First-principles data

[r2SCAN+rVV10] HfO2:Sr (Pca2₁, 3.12% cation-site substitution, 1.56% of O sites vacant for charge balance), coherent with the (111) plane of the polar phase at +3% biaxial strain, in its own most stable orientation, one SQS supercell (Hf31SrO63): mean q_B(Sr) = 1.59 e, mean q_B(Hf) = 2.73 e, mean q_B(O) = -1.37 e
[r2SCAN+rVV10] Hf0.5Zr0.5O2:Sr (Pca2₁, 3.12% cation-site substitution, 1.56% of O sites vacant for charge balance), (111) layer biaxially strained by -1%, one Zr16Hf15SrO63 quasirandom cell, no configurational averaging: mean q_B(Sr) = 1.59 e, mean q_B(Hf) = 2.72 e, mean q_B(Zr) = 2.68 e, mean q_B(O) = -1.36 e
[r2SCAN+rVV10] P42/nmc-phase ZrO2 whose cation sites are 3.12% Sr and whose O sites are 1.56% vacant, the vacancies compensating the dopant, coherent with the (001) plane of the polar phase at 0% biaxial strain, in its own most stable orientation, one SQS supercell (Zr31SrO63): mean q_B(Sr) = 1.59 e, mean q_B(Zr) = 2.69 e, mean q_B(O) = -1.35 e